Calculated properties

formula  symmetry  theory  remark  formation energy [eV per atom]
orthorhombic Sc5AsTe4  Immm, No. 71  SCAN+rVV10  -  -1.3
orthorhombic Sr2CaMgCl8  Cmmm, No. 65  MACE-MPA-0 (machine-learned potential)  -  -2.4
trigonal Pt3CuAl2  P3m1, No. 156  r2SCAN+rVV10  doubtful: it includes the strain energy of another functional's geometry  -0.5
trigonal Ti3Se2Te4  P-3m1, No. 164  rVV10  -  -0.8
hexagonal YRu3AlSn  P-6m2, No. 187  RPA@r2SCAN  doubtful: it includes the strain energy of another functional's geometry  -0.3
FeCo2Rh  I-4m2  PET-OMat-S (machine-learned potential)  -  0.0
monoclinic TiMo3As8  Pm, No. 6  MS-B86bl  doubtful: it includes the strain energy of another functional's geometry  -0.3
NiPtAl2  P4/mmm  HSE06 hybrid DFT  doubtful: it includes the strain energy of another functional's geometry  -0.9